DD-PBE0 on HSE06 geometries run on 4H-SiC (space group P63mc), Al on Si's site next to a vacancy of C, 4H polytype, charge -2, spin 1/2, on the hexagonal site of Si and the quasi-cubic site of C, about Cs symmetry, nucleus: C with 4 Si at 1.87 to 1.94 Å, 1.94 Å from the atom with the most spin, mean of 2 alike finished: isotropic ¹³C hyperfine coupling constant = 33.0 MHz, anisotropic ¹³C HFC A_aniso (A∥ = A_iso + 2A_aniso) = 7.41 MHz, integrated spin magnetization in the atom's Voronoi volume = 0.074 electrons